We ran PBEsol on AgTeSe (P-3m1) (wavelength: 633, thickness: 10) and found that its minimum plasma energy over polarizations is 5.33 eV, its reflectance at 633 nm is 82 %, its Q_LSP (−ε′/ε″) at 633 nm is 1.43, its lightness L* is 93, its a* (CIE 1976 L*a*b*) is -1 and its CIELAB b* is 0.00.

When K2AgP (Cmcm) is calculated with DD-r²SCANH with spin-orbit coupling, the calculated E_gap is 2.26 eV.

When PbHgF6 (R-3) is calculated with HSE06, the calculated lowest direct bandgap is 3.11 eV.

We ran derived from harmonic phonons (r²SCAN+U, with PBE+U's Born charges) on hexagonal FeInO3 and found that its C_V/V (r2SCAN+U, harmonic, T = 298 K) is 2.73 MJ/(m³·K).

We ran r²SCAN+D4, averaged at 300 K on AgNO3·H2O (C2) and found that its average effective mass of holes is 2.98 m_e.

When Na3VTe4 (I-43m) is calculated with r²SCAN+rVV10, the enthalpy of formation is -0.71 eV atom⁻¹.

We ran r²SCAN+rVV10 on BaSb8 (P4/mmm) and found that its atomic volume is 31.7 Å³ per atom.

When delta-MoN (P63mc) is calculated with r2SCAN, the hyperbolic bandwidth is 0.00 eV, the CIELAB chroma is 4, the lightness L* is 78, the a* (CIE 1976 L*a*b*) is 2, the CIELAB b* is 3 and the minimum plasma energy over polarizations is 3.33 eV.

When Li2AcSbS4 (C2) is calculated with HSE06, the enthalpy of formation is -1.35 eV atom⁻¹.

We ran HSE06 on K2MgTiO4 (P2/m) (remark: without LO-TO splitting) and found that its maximum zone-center phonon frequency (no LO-TO splitting) is 631 cm-1.

When Ir2As (Fm-3m) is calculated with r2SCAN, the logarithmic average phonon frequency ω_log is 13.7 meV and the twice the first moment of the Eliashberg function α²F(ω) in r2SCAN is 66 meV².

We ran r2SCAN on ZrNiAl (P-62m) and found that its enthalpy of formation is -0.68 eV atom⁻¹.